First-principles data

formula  symmetry  case  functional  remark  surface energy γ [J/m^2]
dimorphite (As4S3)  -  (021)-oriented surface  r²SCAN+D4  -  0.15
(100)-oriented MnNbOF5·4H2O surface  P2_1  -  r²SCAN+rVV10  -  0.47
(211)-oriented D03 Fe3Ga surface  -  -  DFT (r2SCAN)  -  2.03
(0001)-oriented NaGeN surface  P6_3mc  -  DFT (r2SCAN)  may be polar  0.93
(012)-oriented La2Ni4Zn5 surface  Fmmm  nonmagnetic calculation  DFT (r2SCAN)  perhaps lowered by a distortion  1.17
Pb8Te  I4/mmm  (111) surface  DFT (r2SCAN)  -  0.24
(331)-oriented Zr6Cu7Zn16 surface  Fm-3m  -  DFT (r2SCAN)  -  1.74
(100)-oriented mullite-type Bi2Fe4O9 surface  -  -  r²SCAN+U  -  0.86
(210)-oriented cubic BaNbO3 surface  -  -  DFT (r2SCAN)  -  1.46
(201)-oriented As2TeSe2 surface  C2/m  -  DFT (r2SCAN)  -  0.08
(106)-oriented CuMgInTe3 surface  I-42d  -  r²SCAN+rVV10  -  0.51
(11-20)-oriented Mn2Pd3CuIn2 surface  R3m  -  DFT (r2SCAN)  -  1.21
(131)-oriented SiI2Br surface  C2/m  -  r²SCAN+rVV10  -  0.12
(203)-oriented C2ONSF surface  Pca2_1  -  r²SCAN+D4  -  0.12
(001)-oriented Tl3S2 surface  Pm  -  r²SCAN+rVV10  -  0.32
(10-1)-oriented Y3C2 surface  C2/m  -  DFT (r2SCAN)  -  0.99